Computed values

TS3 (aq.) of F⁻ etching of the Si-N bond in cluster SiF3-NHSiH3 modelling Si3N4, 2 further explicit waters, etchant at 1 mol/L, associative path; at this point: 2 H transfers by B3LYP-D4/C-PCM => Si–N distance to the leaving group 1.884 Å, magnitude of the imaginary wavenumber 1137 cm⁻¹
sixth transition state in the aqueous cleavage of the Si-N bond of Si(NH2)2(OH)-NHSiH3 (a cluster model of silicon nitride) by HF, 6 further explicit waters, etchant at 1 mol/L, associative path; at this point: H transfer by B3LYP-D4/C-PCM => Si–N distance to the leaving group 1.994 Å, magnitude of the imaginary wavenumber 753 cm⁻¹
TS1 of aqueous Si-N scission by H2PO4⁻ (silicon nitride modeled as the cluster SiH(OH)2-NHSiH3), 3 further explicit waters, etchant at 1 mol/L, associative path; at this point: Si-O forms by B3LYP-D4/C-PCM => Si–N distance to the leaving group 1.843 Å, magnitude of the imaginary wavenumber 136 cm⁻¹, Si···O distance for the bond being formed 2.355 Å, forming bond–leaving group bond angle 74 °
fifth transition state in the aqueous cleavage of the Si-N bond of Si(NH2)2(OH)-N(SiH3)2 (a cluster model of silicon nitride) by H3PO4 with H3O⁺, 3 further explicit waters, etchant at 1 mol/L, its parts already together, associative path; at this point: Si-N breaks by B3LYP-D4/C-PCM => Si–N distance to the leaving group 2.814 Å, magnitude of the imaginary wavenumber 69 cm⁻¹
gas-phase protolysis SiH3N(CH3)2 + (CH3)3CNH2 → SiH2(N(CH3)2)(NHC(CH3)3) + H2 by ωB97X-D3(BJ) => Si–N internuclear separation for the new bond in the first-listed product 1.71 Å, first-product Mayer bond order for the newly created Si–N bond 1.17, net atomic charge of Si in the first product by Hirshfeld partitioning 0.37 e, d(H–H) of the new bond in the second product 0.76 Å, Mayer bond order of the new H-H bond in the second product 1.00
second transition state in the aqueous cleavage of the Si-N bond of Si(OPO(OH)2)(OH)2-NHSiH3 (a cluster model of nitride in phosphoric acid) by H2PO4⁻, 3 further explicit waters, etchant at 1 mol/L, associative path; at this point: Si-N breaks by B3LYP-D4/C-PCM => Si–N distance to the leaving group 2.638 Å, magnitude of the imaginary wavenumber 108 cm⁻¹
Si(NH2)2(OH)-NHSiH3 cluster model of silicon nitride at the third transition state of Si–N cleavage by HF2⁻(aq), 6 further explicit waters, etchant at 1 mol/L, associative path; at this point: Si-N breaks by B3LYP-D4/C-PCM => Si–N distance to the leaving group 2.497 Å, magnitude of the imaginary wavenumber 107 cm⁻¹
the first transition state in the aqueous cleavage of the Si-N bond of SiF2-NH in the ring SiF2NH(SiH2NH)3 (a cluster model of silicon nitride) by acid hydrolysis with H3O⁺, 3 further explicit waters, etchant at 1 mol/L, associative path; at this point: Si-O forms by B3LYP-D4/C-PCM => Si–N distance to the leaving group 1.784 Å, magnitude of the imaginary wavenumber 30 cm⁻¹, Si···O distance for the bond being formed 3.233 Å, forming bond–leaving group bond angle 79 °
transition state 2 of the Si(NH2)(OH)2-NH2 + H2PO4⁻ reaction in water (Si-N cleavage, silicon nitride cluster model), 3 further explicit waters, etchant at 1 mol/L, associative path; at this point: H transfer by B3LYP-D4/C-PCM => Si–N distance to the leaving group 1.979 Å, magnitude of the imaginary wavenumber 704 cm⁻¹
the intermediate in the aqueous cleavage of the Si-N bond of Si(OH)3-NH2 (a cluster model of silicon nitride) by NH3, 3 further explicit waters, etchant at 1 mol/L, associative path; at this point: adduct by B3LYP-D4/C-PCM => Si–N distance to the leaving group 1.961 Å
TS2, aqueous hydrolysis of Si-N by water in the cluster SiF3-NHSiH3 (silicon nitride model), 6 further explicit waters, in pure water, associative path; at this point: H transfer by B3LYP-D4/C-PCM => Si–N distance to the leaving group 1.799 Å, magnitude of the imaginary wavenumber 981 cm⁻¹
the second transition state in the aqueous cleavage of the Si-N bond of Si(OH)2F-NHSiH3 (a cluster model of silicon nitride) by HO2⁻ (keeping its O-O bond), 3 further explicit waters, etchant at 1 mol/L, associative path; at this point: H transfer by B3LYP-D4/C-PCM => Si–N distance to the leaving group 1.881 Å, magnitude of the imaginary wavenumber 964 cm⁻¹